Pd3V2S8 [P-3m1], at 600 K; r2SCAN+rVV10; lattice thermal conductivity (a): 1.4 W/(m K); lattice thermal conductivity (b): 1.4 W/(m K); lattice thermal conductivity (c): 0.97 W/(m K)